Computed values

Q: What does GGA-PBEsol give for CaCuSn (Pnma)?
A: The N(E) within ~0.4 eV of EF is 0.419 states/eV per atom.

Q: What does GGA-PBEsol give for Li substituting for Ni (site 1 of 4) in CoPdNi4 (Cm) (1 in 24)?
A: The N(E) within ~0.4 eV of EF is 1.281 states/eV per atom, the spin polarization ratio near the Fermi energy is -67.67 %, the cell spin magnetic moment is 27.63 μB and the maximum local spin moment is 1.847 μB.

Q: What does HSE06 hybrid DFT give for BaMg6Sn2 (P4/mmm, tetragonal)?
A: The N(E) within ~0.4 eV of EF is 0.274 states/eV per atom.

Task: estimate the GGA-PBEsol result for a zinc substitutional on cobalt (ZnCo) in BaCo2Ge2 (I4/mmm, tetragonal) (Zn doping level: 10%).
Answer: N(E) within ~0.4 eV of EF 0.681 states/eV per atom